r2SCAN+rVV10 gives Ru (0001) in contact with Ga₂O₃ (0001) (corundum structure) an interfacial spacing d of 2.06 Å.

r2SCAN+rVV10 gives orthorhombic CoB (110) grown on hexagonal PtSn (101̄0) a work of separation W_sep of 2.46 J m-2, a minimum distance across the interface d_min of 2.12 Å and a contact potential difference Φ(CoB) − Φ(PtSn) of 0.788 eV.

r2SCAN+rVV10 gives monolayer GaS on Ir(111) an unrelaxed W_sep of 0.866 J m-2, a height of the monolayer above the substrate surface of 2.31 Å, a contact work function of 5.63 eV and a vacuum level shift on adding the 2D layer of -1.17 eV.

r²SCAN predicts that Lu deposited on Ge (110) has an areal energy density of the interface of -3.81 J m-2.

r2SCAN+rVV10 with HSE06 band edges gives tetragonal SnO₂ (100) on top of rhombohedral SmSI (0001) (remark: 4f levels left out) a valence band offset Ev(SnO₂) − Ev(SmSI) of -2.35 eV and a conduction band offset Ec(SnO₂) − Ec(SmSI) of -2.68 eV.

r²SCAN predicts that MnNi₅ (space group Cmmm) has a formation energy from the elements of -0.13 eV/atom.

r2SCAN+rVV10 gives rhombohedral Bi₂Te₂S (0001) grown on cubic Si (111) a minimum distance across the interface d_min of 2.59 Å.

r2SCAN+rVV10 predicts that rhombohedral GeSb₂Te₄ (0001) grown on tetragonal Cu₂CdSnTe₄ (101) has a work of separation W_sep of 0.294 J m-2, a minimum distance across the interface d_min of 3.47 Å and an interfacial dipole energy of -0.259 eV.

r2SCAN with HSE06 band edges predicts that a Ni₃Cu gate on Al₂O₃ (remark: a learned potential made the glass; doubtful) has a hole barrier height of 3.96 eV.

HSE06+SOC gives Al0.6875Ga0.3125As/GaAs on Al0.6875Ga0.3125As(001) a conduction band offset Ec(GaAs) − Ec(Al₀.₆₈₇₅Ga₀.₃₁₂₅As) of -0.276 eV, a valence band offset Ev(Al₀.₆₈₇₅Ga₀.₃₁₂₅As) − Ev(GaAs) of -0.411 eV, a theoretical band gap Eg of Al₀.₆₈₇₅Ga₀.₃₁₂₅As of 1.97 eV and a theoretical band gap Eg of GaAs of 1.28 eV.

r2SCAN+rVV10 with HSE06 band edges predicts that a film of hexagonal TaB₂ (0001) on tetragonal ZnGeAs₂ (110) (remark: this method failed a lab check: a barrier's change between two metals on one substrate) has an electron barrier height of 0.345 eV and a hole barrier height of 0.676 eV.

r2SCAN+rVV10 predicts that trigonal Ni₂In₃ (101̄0) grown on tetragonal BiOCl (001) has a minimum distance across the interface d_min of 2.54 Å and an interfacial dipole energy of -0.228 eV.